CaO2 (space group I4/mmm), at 4 GPa by v2-sregTM -> theoretical electronic band gap 3.05 eV
tetragonal Pb4SnS3Se2 (space group I4/mmm), at 2 GPa by LDA -> volume per atom 24.5 Å^3/atom
trigonal Sn3As2Se6 (space group P-31m) by SOGGA -> density of states N(E) averaged over approximately EF ± 0.4 eV 0.220 states/eV per atom
tetragonal Ag6HgGa (space group P4/mmm) by PBEsol+D3(BJ) -> density of states N(E) averaged over approximately EF ± 0.2 eV 0.308 states/eV per atom
Hf2TiVO8 (space group C2/m) by PBEsol+DMFT -> theoretical electronic band gap 0.60 eV
tetragonal ScTiCu4In2 (space group P4/mmm), P4/mmm order with 67% unlike pairs by SevenNet-l3i5 (machine-learned potential) -> volume per atom 16.5 Å^3/atom
monoclinic Mg2Co10As3P (space group C2) by PBEsol -> net spin moment 0.26 Bohr magnetons per atom
orthorhombic InAl3PSb3 (space group Pmm2) by MACE-MPA-0 (machine-learned potential) -> ΔEf -0.21 eV/atom
monoclinic C14H8Te2 (space group P2_1/c) by r2SCAN+D3(BJ) -> density ρ 2.318 g/cm3, mean nearest-neighbour (NN) spacing 1.243 Å, a 11.96 Å, cell parameter along the c axis 8.602 Å, conventional unit-cell parameter β 109.8 °
KInAs (space group C2/m), on the lattice of RbInAs by PBEsol -> mean nearest-neighbour (NN) spacing 2.944 Å, avg. NN distance at the K site (3 neighbors) 3.353 Å
tetragonal MgNi2B2 (space group I4/mmm) by MACE-MPA-0 (machine-learned potential) (remark: without LO-TO splitting) -> highest optical phonon frequency at Γ 585 cm-1
rhombohedral Nb3Mo3SiGe (space group R3) by PET-OMAD-S (machine-learned potential) -> c44 106.5 GPa, Poisson's ratio (Voigt–Reuss–Hill average) 0.289, longitudinal sound velocity vl (polycrystalline) 6.042 km s⁻¹, vt (polycrystal) 3.291 km s⁻¹, Debye temperature (elastic) 438.8 K